{"formula": "NaSi2H", "sg": "No. 156", "xc": "r2SCAN+rVV10", "density [g/cm³]": 1.94, "decomposition energy ΔE_d (compound minus competing phases) [meV/atom]": 55, "cohesive energy per atom [eV/atom]": 3.37}
{"formula": "Ba2YInTe5", "sg": "No. 36", "xc": "r2SCAN+rVV10", "density [g/cm³]": 5.66, "decomposition energy ΔE_d (compound minus competing phases) [meV/atom]": -10, "cohesive energy per atom [eV/atom]": 4.22}
{"formula": "SrAs2O6", "sg": "No. 162", "xc": "DFT (r2SCAN)", "density [g/cm³]": 4.93, "decomposition energy ΔE_d (compound minus competing phases) [meV/atom]": -93, "cohesive energy per atom [eV/atom]": 4.66}
{"formula": "Y2Rh3Ge", "sg": "R-3m", "xc": "DFT (r2SCAN)", "density [g/cm³]": 8.76, "decomposition energy ΔE_d (compound minus competing phases) [meV/atom]": -12, "cohesive energy per atom [eV/atom]": 5.66, "total density of states (TDOS) at E_F [per eV per atom]": 0.53}
{"formula": "Ba5Ta2O10", "sg": "No. 6", "xc": "DFT (r2SCAN)", "density [g/cm³]": 6.84, "cohesive energy per atom [eV/atom]": 6.34}
{"formula": "AcThB2C2", "sg": "No. 12", "xc": "DFT (r2SCAN)", "density [g/cm³]": 8.25, "cohesive energy per atom [eV/atom]": 6.62, "total density of states (TDOS) at E_F [per eV per atom]": 0.306}
{"formula": "Hg3UCl12", "sg": "No. 162", "xc": "HSE06+D3", "density [g/cm³]": 4.73, "decomposition energy ΔE_d (compound minus competing phases) [meV/atom]": 33}
{"formula": "NaAlF4", "sg": "C2", "xc": "DFT (r2SCAN)", "density [g/cm³]": 2.58, "cohesive energy per atom [eV/atom]": 4.95}
{"formula": "TlHf2Te4", "sg": "No. 160", "xc": "r2SCAN+rVV10", "density [g/cm³]": 8.33, "decomposition energy ΔE_d (compound minus competing phases) [meV/atom]": 26, "cohesive energy per atom [eV/atom]": 4.49, "total density of states (TDOS) at E_F [per eV per atom]": 0.50}
{"formula": "W2O2Se5", "sg": "No. 15", "xc": "r2SCAN+rVV10", "density [g/cm³]": 6.57, "decomposition energy ΔE_d (compound minus competing phases) [meV/atom]": 268, "cohesive energy per atom [eV/atom]": 4.70}
{"formula": "Cs2ZrO3", "sg": "No. 63", "xc": "DFT (r2SCAN)", "density [g/cm³]": 5.15, "decomposition energy ΔE_d (compound minus competing phases) [meV/atom]": -70, "cohesive energy per atom [eV/atom]": 5.26, "expt.": "density = 5.2 g/cm³ (orthorhombic, theoretical (X-ray) density)"}
{"formula": "TaRuP", "sg": "No. 62", "xc": "DFT (r2SCAN)", "density [g/cm³]": 12.42, "decomposition energy ΔE_d (compound minus competing phases) [meV/atom]": -55, "cohesive energy per atom [eV/atom]": 6.70, "total density of states (TDOS) at E_F [per eV per atom]": 0.20}
{"formula": "YNiCd", "sg": "P-62m", "xc": "DFT (r2SCAN)", "density [g/cm³]": 7.28, "cohesive energy per atom [eV/atom]": 3.63, "total density of states (TDOS) at E_F [per eV per atom]": 0.819}
{"formula": "PtHg", "sg": "No. 123", "xc": "DFT-PBE", "density [g/cm³]": 18.18, "decomposition energy ΔE_d (compound minus competing phases) [meV/atom]": 113, "cohesive energy per atom [eV/atom]": 2.82, "total density of states (TDOS) at E_F [per eV per atom]": 0.27}
{"formula": "Ag3Se4Cl", "sg": "R3m", "xc": "r2SCAN+rVV10", "density [g/cm³]": 5.27, "decomposition energy ΔE_d (compound minus competing phases) [meV/atom]": 88, "cohesive energy per atom [eV/atom]": 2.85}
{"formula": "Ca2SmIr2", "sg": "No. 12", "xc": "DFT (r2SCAN)", "density [g/cm³]": 8.11, "decomposition energy ΔE_d (compound minus competing phases) [meV/atom]": 63, "total density of states (TDOS) at E_F [per eV per atom]": 0.48}
{"formula": "Ba3ErRhO6", "sg": "R-3c", "xc": "DFT (r2SCAN)", "density [g/cm³]": 7.37, "decomposition energy ΔE_d (compound minus competing phases) [meV/atom]": -83}
{"formula": "Cs3Rh4Zn2As6", "sg": "No. 139", "xc": "r2SCAN+rVV10", "density [g/cm³]": 6.43, "decomposition energy ΔE_d (compound minus competing phases) [meV/atom]": 0, "cohesive energy per atom [eV/atom]": 3.80, "total density of states (TDOS) at E_F [per eV per atom]": 0.23}
{"formula": "4H-SnS2", "sg": "P63mc", "xc": "r2SCAN+rVV10", "density [g/cm³]": 4.38, "decomposition energy ΔE_d (compound minus competing phases) [meV/atom]": -86, "cohesive energy per atom [eV/atom]": 3.73, "expt.": "SnS2 (P-3m1): cohesive energy = 3.49 eV per atom (heats of formation); SnS2 (hexagonal, P-3m1): density = 4.5 g/cm³"}
{"formula": "Mg2Rh2Al", "sg": "No. 123", "xc": "DFT (r2SCAN)", "density [g/cm³]": 6.08, "decomposition energy ΔE_d (compound minus competing phases) [meV/atom]": 16, "cohesive energy per atom [eV/atom]": 4.31, "total density of states (TDOS) at E_F [per eV per atom]": 0.19}
{"formula": "olivine-type Mg2GeSe4", "xc": "r2SCAN+rVV10", "density [g/cm³]": 4.38, "decomposition energy ΔE_d (compound minus competing phases) [meV/atom]": -21, "cohesive energy per atom [eV/atom]": 3.63}
{"formula": "EuRu2As2", "sg": "No. 139", "xc": "DFT (r2SCAN)", "density [g/cm³]": 8.90, "decomposition energy ΔE_d (compound minus competing phases) [meV/atom]": -103, "cohesive energy per atom [eV/atom]": 4.89, "total density of states (TDOS) at E_F [per eV per atom]": 0.45}
{"formula": "Ir3Zn", "sg": "No. 221", "xc": "DFT (r2SCAN)", "density [g/cm³]": 18.90, "cohesive energy per atom [eV/atom]": 5.66, "total density of states (TDOS) at E_F [per eV per atom]": 0.955}
{"formula": "Ba2MnNbO6", "sg": "No. 139", "xc": "DFT (r2SCAN)", "density [g/cm³]": 6.41, "decomposition energy ΔE_d (compound minus competing phases) [meV/atom]": 3, "cohesive energy per atom [eV/atom]": 6.03}
{"formula": "Ge2TeS3", "sg": "No. 5", "xc": "r2SCAN+rVV10", "density [g/cm³]": 3.86, "decomposition energy ΔE_d (compound minus competing phases) [meV/atom]": 23, "cohesive energy per atom [eV/atom]": 3.59}
{"formula": "TaS2Cl2", "sg": "No. 12", "xc": "r2SCAN+rVV10", "density [g/cm³]": 4.88, "cohesive energy per atom [eV/atom]": 4.66}
{"formula": "Yb2Th8Co5Ni3", "sg": "Pmm2", "xc": "r2SCAN+rVV10", "density [g/cm³]": 11.35, "decomposition energy ΔE_d (compound minus competing phases) [meV/atom]": 16, "cohesive energy per atom [eV/atom]": 5.48, "total density of states (TDOS) at E_F [per eV per atom]": 0.80}
{"formula": "RbTmO2", "sg": "No. 166", "xc": "DFT (r2SCAN)", "density [g/cm³]": 7.26, "decomposition energy ΔE_d (compound minus competing phases) [meV/atom]": -102}
{"formula": "LuCu2InO4", "sg": "P-6m2", "xc": "DFT (r2SCAN)", "density [g/cm³]": 7.09, "decomposition energy ΔE_d (compound minus competing phases) [meV/atom]": 31, "cohesive energy per atom [eV/atom]": 5.18}
{"formula": "CaTm2HfS6", "sg": "No. 146", "xc": "DFT (r2SCAN)", "density [g/cm³]": 5.25, "decomposition energy ΔE_d (compound minus competing phases) [meV/atom]": 54}
{"formula": "Nb5Ga3", "sg": "I4/mcm", "xc": "DFT (r2SCAN)", "density [g/cm³]": 8.32, "decomposition energy ΔE_d (compound minus competing phases) [meV/atom]": 10, "cohesive energy per atom [eV/atom]": 5.50, "total density of states (TDOS) at E_F [per eV per atom]": 0.52}
{"formula": "RbTaWO6", "sg": "No. 46", "xc": "DFT (r2SCAN)", "density [g/cm³]": 6.45, "cohesive energy per atom [eV/atom]": 6.45}